Computed values

Task: estimate the r2SCAN with half a core hole result for an O atom (neighbours In at 2.08 Å (which has 4 O), In at 2.09 Å (5 O), In at 2.63 Å (6 O); 3.28 Å from the defect) at an O vacancy (charge 0; the missing O was bonded to 3 In and 1 Ga; nearest metals In at 1.9 Å, In at 2.2 Å, In at 2.5 Å, Ga at 3.1 Å and Ga at 3.5 Å) in amorphous In-Ga mixed oxide with a molar In-to-Ga ratio of 3:1 (1 eV broadening, energy scale calibrated to ZnO's measured peak) (remark: such values missed their lab check; a learned potential made the glass; it may ionize in a larger cell; includes a lasting rearrangement of the glass).
Answer: photon energy at which the O K-edge absorption cross section first reaches 0.25 Mb 529.41 eV, O K-edge XAS centroid (528–548 eV) 537.75 eV, photon energy of the 1st of 2 absorption maxima at the oxygen K edge 532.8 eV and O K-edge NEXAFS peak energy (2nd peak out of 2) 537.5 eV

Q: What does r2SCAN+rVV10 give for a shorted Al0.67Sc0.33N thin-film capacitor (wurtzite structure, (0001) orientation) with TiB2(0001) electrodes terminated by titanium (8 cation planes thick, ordered alloy with zigzag chains of the rarer cation, AlB2-type TiB2 strained to fit the film, abrupt single-domain model, at the interface that the polarization points toward) (remark: not checked against measurements; the electrode is strained by up to 6.8%)?
A: The areal density of contacts between scandium in the film and titanium in the electrode is 25.3 per nm², the minimum distance between Sc in the film and Ti in the electrode is 2.88 Å, the mean contact distance d(Sc_film–Ti_electrode) is 3.76 Å, the areal density of contacts between aluminum in the film and titanium in the electrode is 21.7 per nm², the minimum distance between Al in the film and Ti in the electrode is 3.03 Å and the mean contact distance d(Al_film–Ti_electrode) is 3.05 Å.